WC predicts that cubic TiAg in Pm3̄m has a total magnetic moment per atom of 0.49 μB/atom.
PBEsol predicts that tetragonal Hf₃NbCu₄ in P4/mmm (remark: doubtful) has a total magnetic moment per atom of 0.04 μB/atom.
When unstrained LaFeO3 (orthorhombic perovskite, Pnma) is measured, the saturation moment per atom is 0.0088 μB (single crystal, in a saturating field, weak ferromagnetic moment of canted antiferromagnet). PBEsol predicts that orthorhombic lanthanum orthoferrite in Imma (+0.8% biaxial strain in the (001) plane) has a total magnetic moment per atom of 0.58 μB/atom.
PBEsol predicts that tetragonal UGeSe in I4/mmm (+1% uniaxial strain along [001]) has a total magnetic moment per atom of 0.62 μB/atom.
vdW-DF-C09 gives tetragonal CoNi₂Sn in P4/mmm a total magnetic moment per atom of 0.27 μB/atom.
Experiment gives FeNi2Ga (orthorhombic martensite) a saturation moment per atom of 0.792 μB (5 K). optB86b-vdW predicts that FeNi2Ga in Fm-3m (spins parallel) has a total magnetic moment per atom of 0.79 μB/atom.
OFR2 gives Ti2CrN3 in I4/mmm (-2.25% biaxial strain in the (001) plane) a total magnetic moment per atom of 0.31 μB/atom.
HSE06+D3(BJ) gives monoclinic vanadium trifluoride in C2/m a total magnetic moment per atom of 0.50 μB/atom.
HSE06 predicts that WTi2O6 in P-31m has a total magnetic moment per atom of 0.22 μB/atom.
r2SCAN gives tetragonal Ru₃Co₃Ni in I4mm (-4.5% biaxial strain in the (001) plane) a total magnetic moment per atom of 1.08 μB/atom.
HISS gives SrMoFeP2 in I-4m2 (spins up-up-down) a total magnetic moment per atom of 0.19 μB/atom.
LDA predicts that orthorhombic copper(II) metasilicate in Pmma (-1.6% biaxial strain in the (001) plane) (remark: not the ground state) has a total magnetic moment per atom of 0.20 μB/atom.